Calculations on BaSeS2 (space group P-42_1m) with r2SCAN+rVV10 yield a rms displacement at 298 K (Ba, c) of 0.096 Å, a rms displacement at 298 K (Ba, perpendicular to c) of 0.111 Å, a rms displacement at 298 K (Se, c) of 0.106 Å, a rms displacement at 298 K (Se, perpendicular to c) of 0.100 Å, a rms displacement at 298 K (S, c) of 0.115 Å and a rms displacement at 298 K (S, perpendicular to c) of 0.103 Å.